DFT results

bilayer of H-WSeTe (Te-W-Se from the bottom) on H-WSeTe (Se-W-Te from the bottom) in AbA BcB stacking, sites lettered from the bottom, anions in capitals
functional: r2SCAN+rVV10
remark: not checked against measurements
interlayer separation measured between the facing planes of atoms: 3.683 angstrom
potential step (top vacuum minus bottom vacuum): -28.7 mV
rigid-layer shear mode frequency: 12.3 cm^-1
out-of-plane rigid-layer mode frequency: 21.9 cm^-1
energy splitting of the two highest occupied bands at K: 44 meV
atom-averaged electrostatic potential of the upper layer minus that of the lower layer: -26.3 mV